DFT results

Q: What does PET-OMAD-S (machine-learned potential) give for Cu$_{2}$HgSiS$_{4}$ [I$\bar{4}$2m, No. 121]?
A: The bulk modulus B is 81 GPa.

Task: estimate the HSE06 result for Sr2Ag6In [P-3m1].
Answer: bulk modulus B 49 GPa